Calculated properties

wurtzite GaN [P63mc], Fe on Ga's site next to interstitial Be, charge +1, spin 2, about Cs symmetry, nucleus: Ga with 4 N at 1.92 to 1.96 Å, 2.98 Å from the atom with the most spin, mean of 2 alike by r²SCAN on HSE06 geometries (remark: the isotropic part lacks core polarization; in a test radical the isotropic part was over 25% off the all-electron value) -> ⁶⁹Ga isotropic hyperfine coupling 9.47 MHz, ⁶⁹Ga anisotropic hyperfine parameter b (A∥ = a + 2b) 0.91 MHz
beta-Ga2O3 [C2/m], magnesium–zinc complex (MgGa–ZnGa), charge -1, spin 1/2, on the Ga site with 4 O at a mean 1.84 Å and the Ga site with 6 O at a mean 2.00 Å, about C1 symmetry, nucleus: Ga with 4 O at 1.83 to 1.86 Å, 3.3 Å from the atom with the most spin by r²SCAN on HSE06 geometries (remark: the isotropic part lacks core polarization; in a test radical the isotropic part was over 25% off the all-electron value) -> ⁶⁹Ga isotropic hyperfine coupling -21.5 MHz, ⁶⁹Ga anisotropic hyperfine parameter b (A∥ = a + 2b) 0.63 MHz